Calculated properties

Formula & Case & Theory & Remark & Excess specific resistance relative to the clean boundary [fΩ m²] & Resistance-area product [fΩ m²] & Mean reflection coefficient for electrons [%] & Landauer G/A [×10¹⁵ S/m²] \\
\hline
Ti-doped Σ9 (221)[1-10] symmetric tilt grain boundary in fcc Ir & substituting for Ir, 2.25 solute atoms per nm² & PBEsol + SOC + Landauer transport & the same calculation in r2SCAN missed its lab check on pure metals' clean boundaries; may not be converged & 0.146 & 0.817 & 60.5 & 0.7397 \\
substitutional W on Ru sites at the Σ3 (111)[1-10] STGB in CsCl-structured RuAl & 3.24 solute atoms per nm² & r2SCAN + Landauer transport & this method missed its lab check on pure metals' clean boundaries; may not be converged & 0.7 & 2.20 & 75.3 & 0.3419 \\
Ti substituting for Si at the (111) twin boundary in MnP-type NiSi & 0.88 solute atoms per nm² & PBEsol + Landauer transport & the same calculation in r2SCAN missed its lab check on pure metals' clean boundaries; may not be converged & 0.11 & 1.58 & 49.5 & 0.3137 \\
substitutional Ti on Ni sites at the Σ3 (111)[1-10] STGB in CsCl-structured NiAl & 3.52 solute atoms per nm² & PBEsol + Landauer transport & the same calculation in r2SCAN missed its lab check on pure metals' clean boundaries; the solute changed the boundary's structure; may not be converged & 0.929 & 1.61 & 63.5 & 0.3951 \\
magnesium at the symmetric [-111] tilt boundary Σ7 (321) of fcc rhodium & substituting for Rh, 1.23 solute atoms per nm² & r2SCAN + Landauer transport & this method missed its lab check on pure metals' clean boundaries; may not be converged & 0.032 & 0.535 & 55.3 & 1.033 \\
W_Al at the Σ3 (112)[1-10] STGB in L1₂ Al3Sc & 1.22 solute atoms per nm² & PBEsol + Landauer transport & the same calculation in r2SCAN missed its lab check on pure metals' clean boundaries; may not be converged & 0.030 & 1.77 & 49.9 & 0.2825 \\
Ta-doped Σ5 (310)[001] symmetric tilt grain boundary in bcc W & substituting for W, 6.3 solute atoms per nm² & PBEsol + SOC + Landauer transport & the same calculation in r2SCAN missed its lab check on pure metals' clean boundaries; may not be converged & 0.33 & 1.57 & 55.8 & 0.3562 \\